{"formula": "Cu8Ga", "sg": "I4/mmm, #139", "xc": "r2SCAN+rVV10", "D(E) averaged from about 0.2 eV below to about 0.2 eV above EF [states/eV per atom]": 0.292}
{"formula": "NbMn4Mg", "sg": "F-43m", "xc": "DFT-PBEsol", "C44 [GPa]": 69.55, "largest on-site spin moment [μ_B]": 0.409, "polycrystalline Poisson's ratio ν (Hill average)": 0.358, "aggregate compressional wave velocity VP [km/s]": 6.384, "vt (polycrystal) [km/s]": 3.005, "Debye temperature from elastic constants [K]": 432.6}
{"formula": "CaCuB", "sg": "P-6m2, #187", "xc": "DFT (LDA)", "remark": "without LO-TO splitting", "highest phonon wavenumber at q = 0 (without LO–TO splitting) [1/cm]": 436}
{"formula": "HgSn4SeTe4", "sg": "I4mm, #107", "case": "in the PbSn4SeTe4 lattice", "xc": "PET-OMAD-S (machine-learned potential)", "remark": "without LO-TO splitting", "highest phonon wavenumber at q = 0 (without LO–TO splitting) [1/cm]": 118}
{"formula": "RuGe", "sg": "Pnma, #62", "xc": "WC", "D(E) averaged from about 0.4 eV below to about 0.4 eV above EF [states/eV per atom]": 0.807}
{"formula": "NaLi2SeCl", "sg": "I4mm, #107", "xc": "vdW-DF2", "average volume per atom [Å^3/atom]": 23.1}
{"formula": "InNbO4", "sg": "Cmcm", "xc": "PET-OMat-S+D3(BJ) (machine-learned potential)", "average lattice thermal conductivity at room temperature [W m-1 K-1]": 9.312, "Tr(κL)/3 at room temperature with zero isotopic mass variance [W m-1 K-1]": 9.320}
{"formula": "Ag2InGaSeTe3", "sg": "P1", "case": "at 2 GPa", "xc": "DFT (r2SCAN)", "frequency of the lowest Γ-point optical mode (negative values denote imaginary frequencies) [1/cm]": 20.28}
{"formula": "ordered Cs0.5Li0.5AgTe", "sg": "P-3m1, #164", "xc": "DFT (LDA)", "calculated direct band gap [eV]": 0.498}
{"formula": "Hf4VMo3Ga4", "sg": "I-42m, #121", "xc": "DFT-PBEsol", "average volume per atom [Å^3/atom]": 16.8}
{"formula": "Cd3Al2O6", "sg": "I4/mmm, #139", "case": "at 6 GPa", "xc": "vdW-DF3-opt2", "average volume per atom [Å^3/atom]": 11.1}
{"formula": "AgSF6", "sg": "Fm-3m, #225", "xc": "rSCAN", "D(E) averaged from about 0.2 eV below to about 0.2 eV above EF [states/eV per atom]": 0.186}
{"formula": "In2GaAs2Sb", "sg": "P3m1, #156", "case": "[0001] axis strained uniaxially by -1.6%", "xc": "DFT-PBEsol", "average volume per atom [Å^3/atom]": 28.2}
{"formula": "Hf2Sn", "sg": "P6_3/mmc, #194", "xc": "hybrid DFT (HSE06)", "average volume per atom [Å^3/atom]": 21.4}
{"formula": "TiVCo2Bi2", "sg": "P-4m2, #115", "xc": "PBEsol+DMFT", "maximum dynamically screened moment of a d shell in the paramagnetic state [μ_B]": 1.416, "largest instantaneous d-shell moment m_inst [μ_B]": 2.337, "mass enhancement factor": 2.113}
{"formula": "CuBC4N4", "sg": "P-43m", "case": "-1.6% biaxial strain in the (001) plane", "xc": "DFT (LDA)", "one-third of the trace of the high-frequency dielectric tensor": 3.189, "orientationally averaged refractive index in the long-wavelength limit": 1.786, "ne − no": 0.032}
{"formula": "SrHfF6", "sg": "R-3m", "xc": "DFT (LDA)", "calculated energy band gap [eV]": 6.50}
{"formula": "La2Pd2PNO2", "sg": "P4mm, #99", "xc": "DFT (r2SCAN)", "remark": "doubtful: this method may have relaxed the cell to another structure than the given one", "enthalpy of formation [eV/atom]": -1.74}
{"formula": "Zr3CuGa5", "sg": "P-62m, #189", "xc": "DFT-PBEsol", "resistivity ρ at 300 K [μΩ-cm]": 113.5}
{"formula": "Ti3ZnAl2", "sg": "Cmmm, #65", "xc": "DFT-PBEsol", "enthalpy of formation [eV/atom]": -0.35}
{"formula": "BiSb3S6", "sg": "Cm, #8", "case": "at 1 GPa", "xc": "HISS", "calculated energy band gap [eV]": 1.12}
{"formula": "Al5NP3As", "sg": "Imm2, #44", "xc": "hybrid DFT (HSE06)", "calculated energy band gap [eV]": 1.93}
{"formula": "Hg4SiGe3Te4", "sg": "P3m1", "case": "-2.25% biaxial strain in the (0001) plane", "xc": "r2SCAN+SOC", "D(E) averaged from about 0.4 eV below to about 0.4 eV above EF [states/eV per atom]": 0.276, "average in-plane stress (tensile positive) [GPa]": -0.749}
{"formula": "ordered Si0.5Ge0.25Sn0.25", "sg": "P3m1, #156", "case": "(10-10) plane strained biaxially by -3%", "xc": "DFT-PBEsol", "lattice parameter c [angstrom]": 6.542, "ρ [g/cm³]": 4.479, "mean distance to the closest neighbouring atom [angstrom]": 2.412, "shortest Ge nearest-neighbour distance [angstrom]": 2.358, "longest Ge bond length in the first coordination shell [angstrom]": 2.539, "strain perpendicular to the (10-10) plane [%]": 2.068}